Computed values

monoclinic CuO7P2Pd (No. 5), neutral V_O (site 4 of 4), 33-atom cell, chemical potentials of the pure elements; BEEF-vdW (remark: not the ground state; doubtful: it includes the strain energy of another functional's geometry); defect formation energy 2.78 eV
Cr4NiGaS8 (I-4m2), neutral S vacancy (next to 3 Cr and 1 Ga), 28-atom cell; r²SCAN; net spin magnetisation per cell 26 μB; largest local magnetic moment (spin contribution) 2.954 μB
VGe2 (I4/mmm), (100) surface, 6.5 Å film; HSE; WF 4.60 eV
tetragonal intermetallic Pt3Cu2 (No. 83), (110) facet, slab thickness = 8.6 Å; HSE; mean density of states in a window of roughly ±0.2 eV centred on EF 0.584 states/eV per atom
triclinic GaHS (No. 1); DFT-LDA; calculated maximum gap around the Fermi energy 2.180 eV; calculated electronic gap between occupied and empty levels 2.180 eV
hP12-WB2 (P63/mmc), Ge substituting for W, 1 in 16; GGA-PBEsol; energy of substitution 4.29 eV
tetragonal LaNiRhSbSn (No. 129), neutral Rh_Sn, supercell size: 30 atoms; r²SCAN; average displacement of first-nearest-neighbor atoms away from the defect site -0.036 angstrom; maximum displacement of a host atom from its unrelaxed position 0.121 angstrom
tetragonal barium iridium oxide Ba2IrO4 (No. 139); r²SCAN; mean atomic volume 15.4 A^3/atom
zeta′-Au5Sn, Bi_Sn, 1 out of 4; OFR2 (remark: doubtful: it includes the strain energy of another functional's geometry); energy of substitution 0.57 eV
τ-Al3B6Co20, Br_B, 1 out of 6; DFT-LDA (remark: doubtful); net spin magnetisation per cell 15.74 μB
MgNbPt2 (P4/mmm); GGA-PBEsol; bulk modulus K 177 GPa
hexagonal zirconium niobium molybdenum nitride Zr3Nb2MoN6 (No. 187), vanadium at the niobium position, 1 out of 8; r²SCAN; energy of substitution 0.80 eV